Computed values

## a-InGaO (In:Ga = 2:1), O atom (bonded to 1 In and 2 Ga; 2.89 Å from the defect) at interstitial H (charge -1; as H on metal; nearest metals Ga at 1.8 Å, In at 1.8 Å, In at 2.9 Å, Ga at 3.0 Å and Ga at 3.3 Å)
DFT-r2SCAN results
remark: not checked against measurements; a learned potential made the glass; usually not the lowest form at this charge; without the cell's charged background, about 0.2 eV higher per unit of positive charge; with the core hole its sign may differ
initial-state O 1s binding energy relative to the average for oxygen in the defect-free film: -0.05 eV
initial-state O 1s core-level shift (CLS) from the same atom's binding energy in the pristine structure: 0.06 eV

## a-InGaZnO (In:Ga:Zn = 4:2:3), O atom (bonded to 1 In and 2 Ga; 2.86 Å from the defect) at an O vacancy holding one H (charge +1; as H on metal; the missing O was bonded to 1 In, 1 Ga and 2 Zn; nearest metals Zn at 1.9 Å, Zn at 2.0 Å, Ga at 2.9 Å, Ga at 3.0 Å and In at 3.7 Å)
DFT-r2SCAN results
remark: not checked against measurements; a learned potential made the glass; includes a lasting rearrangement of the glass; without the cell's charged background, about 0.2 eV higher per unit of positive charge; with the core hole its sign may differ
initial-state O 1s binding energy relative to the average for oxygen in the defect-free film: 0.52 eV
initial-state O 1s core-level shift (CLS) from the same atom's binding energy in the pristine structure: 0.10 eV

## amorphous InGaZnO4 with a low mass density of 5.53 g cm⁻³, O vacancy holding one H (charge -1; with two electrons trapped on metals)
DFT-r2SCAN results
remark: not checked against measurements; a learned potential made the glass; without the cell's charged background, about 0.2 eV higher per unit of positive charge; with the core hole its sign may differ; some sites may ionize in a larger cell; some sites aren't minima in HSE06; some sites include a lasting rearrangement of the glass; most sites are probably less stable than at charge +1
ΔBE(O 1s) (initial state, with defect minus without for the same atoms, mean over O at r ≤ 4 Å from the defect, 24-site average): -0.06 eV
initial-state O 1s ⟨EB(with defect) − EB(without defect)⟩ over the same O atoms within 4 Å of the defect (minimum of 24 sites): -0.29 eV
initial-state O 1s core-level shift (CLS) in binding energy, averaged over O within a 4 Å radius of the defect versus the same atoms in the pristine host, highest among 24 defect sites: 0.20 eV

## a-InZnO (In:Zn = 1:1), O atom (bonded to 4 In; 2.27 Å from the defect) at interstitial H (charge -1; as a hydroxyl; nearest metals Zn at 2.2 Å, Zn at 2.4 Å, In at 2.6 Å, In at 2.6 Å and In at 2.7 Å)
DFT-r2SCAN results
remark: not checked against measurements; a learned potential made the glass; metals trap two of the electrons, and in HSE06 such forms are almost never as stable as charge +1; includes a lasting rearrangement of the glass; without the cell's charged background, about 0.2 eV higher per unit of positive charge; with the core hole its sign may differ
initial-state O 1s binding energy relative to the average for oxygen in the defect-free film: -0.57 eV
initial-state O 1s core-level shift (CLS) from the same atom's binding energy in the pristine structure: -0.41 eV

## a-InGaZnO (In:Ga:Zn = 5:1:3), O atom (neighbours Ga at 1.88 Å (which has 5 O), Zn at 1.90 Å (3 O), In at 2.22 Å (6 O), In at 2.51 Å (6 O); 3.14 Å from the defect) at an O vacancy holding one H (charge +1; as H on metal; the missing O was bonded to 1 Ga and 2 Zn; nearest metals Ga at 1.8 Å, Zn at 2.0 Å, Zn at 2.3 Å, Zn at 2.9 Å and Zn at 3.2 Å)
DFT-r2SCAN results
remark: not checked against measurements; a learned potential made the glass; without the cell's charged background, about 0.2 eV higher per unit of positive charge; with the core hole its sign may differ
initial-state O 1s binding energy relative to the average for oxygen in the defect-free film: 0.37 eV
initial-state O 1s core-level shift (CLS) from the same atom's binding energy in the pristine structure: 0.41 eV

## a-InGaZnO (In:Ga:Zn = 10:1:1), O atom (bonded to 3 In; 3.90 Å from the defect) at interstitial H (charge -1; as H on metal; nearest metals In at 1.9 Å, In at 1.9 Å, In at 2.4 Å, Zn at 2.7 Å and In at 3.0 Å)
DFT-r2SCAN results
remark: not checked against measurements; a learned potential made the glass; usually not the lowest form at this charge; without the cell's charged background, about 0.2 eV higher per unit of positive charge; with the core hole its sign may differ
initial-state O 1s binding energy relative to the average for oxygen in the defect-free film: -0.32 eV
initial-state O 1s core-level shift (CLS) from the same atom's binding energy in the pristine structure: -0.07 eV

## a-InGaZnO (In:Ga:Zn = 5:1:6), O atom (bonded to 1 In, 1 Ga and 1 Zn; 2.60 Å from the defect) at interstitial H (charge -1; as a hydroxyl; nearest metals Zn at 2.4 Å, Ga at 2.5 Å, Zn at 2.6 Å, In at 2.8 Å and In at 3.0 Å)
DFT-r2SCAN results
remark: not checked against measurements; a learned potential made the glass; it may ionize in a larger cell; metals trap two of the electrons, and in HSE06 such forms are almost never as stable as charge +1; without the cell's charged background, about 0.2 eV higher per unit of positive charge; with the core hole its sign may differ
initial-state O 1s binding energy relative to the average for oxygen in the defect-free film: 0.35 eV
initial-state O 1s core-level shift (CLS) from the same atom's binding energy in the pristine structure: -0.09 eV

## a-InGaZnO (In:Ga:Zn = 3:1:1), O atom (bonded to 3 In and 1 Zn; 3.28 Å from the defect) at interstitial H (charge +1; as a hydroxyl; nearest metals In at 2.5 Å, Zn at 2.6 Å, In at 2.8 Å, In at 2.8 Å and Zn at 2.8 Å)
DFT-r2SCAN results
remark: not checked against measurements; a learned potential made the glass; includes a lasting rearrangement of the glass; without the cell's charged background, about 0.2 eV higher per unit of positive charge; with the core hole its sign may differ
initial-state O 1s binding energy relative to the average for oxygen in the defect-free film: -0.02 eV
initial-state O 1s core-level shift (CLS) from the same atom's binding energy in the pristine structure: 0.08 eV

## a-InGaZnO (In:Ga:Zn = 2:1:2), O atom (bonded to 3 In; 3.17 Å from the defect) at an O vacancy (charge 0; the missing O was bonded to 2 In and 2 Zn; nearest metals Zn at 1.8 Å, In at 1.9 Å, Zn at 2.2 Å, In at 2.5 Å and In at 2.9 Å)
DFT-r2SCAN results
remark: not checked against measurements; a learned potential made the glass; it may ionize in a larger cell; with the core hole its sign may differ
initial-state O 1s binding energy relative to the average for oxygen in the defect-free film: -0.41 eV
initial-state O 1s core-level shift (CLS) from the same atom's binding energy in the pristine structure: 0.21 eV

## amorphous Ga2O3, O atom (bonded to 3 Ga; 3.01 Å from the defect) at an O vacancy holding one H (charge +1; as H on metal; the missing O was bonded to 3 Ga; nearest metals Ga at 1.7 Å, Ga at 1.9 Å, Ga at 2.5 Å, Ga at 3.1 Å and Ga at 3.5 Å)
DFT-r2SCAN results
remark: not checked against measurements; a learned potential made the glass; without the cell's charged background, about 0.2 eV higher per unit of positive charge; with the core hole its sign may differ
initial-state O 1s binding energy relative to the average for oxygen in the defect-free film: -0.02 eV
initial-state O 1s core-level shift (CLS) from the same atom's binding energy in the pristine structure: 0.15 eV

## a-InGaZnO (In:Ga:Zn = 1:3:2), O atom (bonded to 1 In, 1 Ga and 1 Zn; to 1 In, 1 Ga and 2 Zn without the defect; 2.53 Å from the defect) at an O vacancy holding one H (charge +1; as H on metal; the missing O was bonded to 2 In, 1 Ga and 1 Zn; nearest metals In at 2.1 Å, In at 2.2 Å, Ga at 2.2 Å, Zn at 2.6 Å and Zn at 3.6 Å)
DFT-r2SCAN results
remark: not checked against measurements; a learned potential made the glass; without the cell's charged background, about 0.2 eV higher per unit of positive charge; with the core hole its sign may differ
initial-state O 1s binding energy relative to the average for oxygen in the defect-free film: -0.14 eV
initial-state O 1s core-level shift (CLS) from the same atom's binding energy in the pristine structure: 0.39 eV

## a-InGaZnO (In:Ga:Zn = 1:3:6), O atom (bonded to 1 In, 1 Ga and 1 Zn; 2.82 Å from the defect) at an O vacancy holding one H (charge -1; as H on metal; the missing O was bonded to 1 In, 1 Ga and 1 Zn; nearest metals Ga at 2.1 Å, Zn at 2.3 Å, Zn at 3.1 Å, In at 3.4 Å and Zn at 3.5 Å)
DFT-r2SCAN results
remark: not checked against measurements; a learned potential made the glass; it may ionize in a larger cell; metals trap two of the electrons, and in HSE06 such forms are almost never as stable as charge +1; without the cell's charged background, about 0.2 eV higher per unit of positive charge; with the core hole its sign may differ
initial-state O 1s binding energy relative to the average for oxygen in the defect-free film: -0.67 eV
initial-state O 1s core-level shift (CLS) from the same atom's binding energy in the pristine structure: -0.15 eV

## a-InGaZnO (In:Ga:Zn = 1:2:1), O atom (of a hydroxyl; neighbours In at 2.17 Å (which has 6 O), In at 2.21 Å (6 O), In at 2.63 Å (5 O); H at 0.972 Å; 0.97 Å from the defect) at an O vacancy holding two H (charge +2; as one H on metal and a hydroxyl; the missing O was bonded to 2 In, 1 Ga and 1 Zn; nearest metals Zn at 2.0 Å, Ga at 2.1 Å, In at 2.5 Å, In at 2.9 Å and Ga at 3.2 Å)
DFT-r2SCAN results
remark: not checked against measurements; a learned potential made the glass; without the cell's charged background, about 0.2 eV higher per unit of positive charge; with the core hole its sign may differ
initial-state O 1s binding energy relative to the average for oxygen in the defect-free film: 0.83 eV
initial-state O 1s core-level shift (CLS) from the same atom's binding energy in the pristine structure: 1.16 eV

## a-InGaO (In:Ga = 1:2), O atom (bonded to 1 In and 2 Ga; 2.76 Å from the defect) at an O vacancy holding one H (charge +1; as H on metal; the missing O was bonded to 1 In and 3 Ga; nearest metals Ga at 2.1 Å, Ga at 2.1 Å, In at 2.2 Å, Ga at 2.4 Å and Ga at 3.2 Å)
DFT-r2SCAN results
remark: not checked against measurements; a learned potential made the glass; without the cell's charged background, about 0.2 eV higher per unit of positive charge; with the core hole its sign may differ
initial-state O 1s binding energy relative to the average for oxygen in the defect-free film: -0.16 eV
initial-state O 1s core-level shift (CLS) from the same atom's binding energy in the pristine structure: -0.18 eV

## a-InGaZnO (In:Ga:Zn = 4:1:1), O atom (bonded to 3 In and 1 Ga; 3.88 Å from the defect) at an O vacancy holding one H (charge -1; as H on metal; the missing O was bonded to 3 In and 1 Ga; nearest metals In at 1.6 Å, In at 1.7 Å, In at 2.5 Å, In at 3.3 Å and In at 3.4 Å)
DFT-r2SCAN results
remark: not checked against measurements; a learned potential made the glass; it may ionize in a larger cell; metals trap two of the electrons, and in HSE06 such forms are almost never as stable as charge +1; without the cell's charged background, about 0.2 eV higher per unit of positive charge; with the core hole its sign may differ
initial-state O 1s binding energy relative to the average for oxygen in the defect-free film: -0.10 eV
initial-state O 1s core-level shift (CLS) from the same atom's binding energy in the pristine structure: -0.08 eV

## a-InGaZnO (In:Ga:Zn = 1:1:4), O atom (bonded to 1 Ga and 2 Zn; 3.25 Å from the defect) at an O vacancy holding one H (charge -1; as H on metal; the missing O was bonded to 1 Ga and 2 Zn; nearest metals Ga at 1.9 Å, Zn at 2.0 Å, Zn at 2.5 Å, Zn at 3.5 Å and Zn at 3.6 Å)
DFT-r2SCAN results
remark: not checked against measurements; a learned potential made the glass; metals trap two of the electrons, and in HSE06 such forms are almost never as stable as charge +1; includes a lasting rearrangement of the glass; without the cell's charged background, about 0.2 eV higher per unit of positive charge; with the core hole its sign may differ
initial-state O 1s binding energy relative to the average for oxygen in the defect-free film: -0.36 eV
initial-state O 1s core-level shift (CLS) from the same atom's binding energy in the pristine structure: -0.02 eV

## a-InGaZnO (In:Ga:Zn = 2:3:1), O atom (bonded to 2 Ga and 1 Zn; 3.37 Å from the defect) at an O vacancy holding one H (charge -1; as H on metal; the missing O was bonded to 1 In and 2 Ga; nearest metals Ga at 2.0 Å, In at 2.1 Å, Ga at 2.2 Å, Ga at 2.6 Å and Ga at 3.4 Å)
DFT-r2SCAN results
remark: not checked against measurements; a learned potential made the glass; it may ionize in a larger cell; metals trap two of the electrons, and in HSE06 such forms are almost never as stable as charge +1; without the cell's charged background, about 0.2 eV higher per unit of positive charge; with the core hole its sign may differ
initial-state O 1s binding energy relative to the average for oxygen in the defect-free film: -0.82 eV
initial-state O 1s core-level shift (CLS) from the same atom's binding energy in the pristine structure: -0.26 eV

## amorphous In-Ga oxide (In:Ga = 3:1), O atom (bonded to 2 In and 1 Ga; 4.00 Å from the defect) at an O vacancy (charge 0; the missing O was bonded to 3 In and 1 Ga; nearest metals Ga at 1.5 Å, In at 1.8 Å, In at 2.4 Å, In at 3.3 Å and Ga at 3.3 Å)
DFT-r2SCAN results
remark: not checked against measurements; a learned potential made the glass; with the core hole its sign may differ
initial-state O 1s binding energy relative to the average for oxygen in the defect-free film: -0.36 eV
initial-state O 1s core-level shift (CLS) from the same atom's binding energy in the pristine structure: -0.05 eV

## amorphous form of In2O3, O atom (bonded to 3 In; to 4 In without the defect; 3.29 Å from the defect) at an O vacancy (charge +2; the missing O was bonded to 3 In; nearest metals In at 2.1 Å, In at 2.5 Å, In at 3.3 Å, In at 3.4 Å and In at 3.5 Å)
DFT-r2SCAN results
remark: not checked against measurements; a learned potential made the glass; includes a lasting rearrangement of the glass; without the cell's charged background, about 0.2 eV higher per unit of positive charge; with the core hole its sign may differ
initial-state O 1s binding energy relative to the average for oxygen in the defect-free film: 0.00 eV
initial-state O 1s core-level shift (CLS) from the same atom's binding energy in the pristine structure: -0.10 eV

## a-InGaZnO (In:Ga:Zn = 2:2:1), O atom (bonded to 2 In, 1 Ga and 1 Zn; to 1 In, 1 Ga and 1 Zn without the defect; 3.49 Å from the defect) at interstitial H (charge +1; as a hydroxyl; nearest metals Zn at 2.5 Å, Zn at 2.7 Å, Ga at 2.8 Å, In at 2.8 Å and In at 2.9 Å)
DFT-r2SCAN results
remark: not checked against measurements; a learned potential made the glass; without the cell's charged background, about 0.2 eV higher per unit of positive charge; with the core hole its sign may differ
initial-state O 1s binding energy relative to the average for oxygen in the defect-free film: 0.37 eV
initial-state O 1s core-level shift (CLS) from the same atom's binding energy in the pristine structure: 0.31 eV

## a-GaZnO (Ga:Zn = 5:1), O atom (bonded to 4 Ga; 3.96 Å from the defect) at an O vacancy holding one H (charge +1; as H on metal; the missing O was bonded to 2 Ga and 1 Zn; nearest metals Ga at 1.9 Å, Ga at 2.0 Å, Ga at 3.2 Å, Ga at 3.3 Å and Zn at 3.5 Å)
DFT-r2SCAN results
remark: not checked against measurements; a learned potential made the glass; without the cell's charged background, about 0.2 eV higher per unit of positive charge; with the core hole its sign may differ
initial-state O 1s binding energy relative to the average for oxygen in the defect-free film: 0.46 eV
initial-state O 1s core-level shift (CLS) from the same atom's binding energy in the pristine structure: 0.14 eV

## a-InGaZnO (In:Ga:Zn = 2:1:1), O atom (bonded to 1 In, 2 Ga and 1 Zn; to 1 In and 2 Ga without the defect; 3.40 Å from the defect) at an O vacancy (charge +2; the missing O was bonded to 2 Ga and 1 Zn; nearest metals Zn at 2.0 Å, Ga at 2.2 Å, Ga at 2.3 Å, Ga at 2.5 Å and Ga at 3.3 Å)
DFT-r2SCAN results
remark: not checked against measurements; a learned potential made the glass; without the cell's charged background, about 0.2 eV higher per unit of positive charge; with the core hole its sign may differ
initial-state O 1s binding energy relative to the average for oxygen in the defect-free film: 0.05 eV
initial-state O 1s core-level shift (CLS) from the same atom's binding energy in the pristine structure: 0.21 eV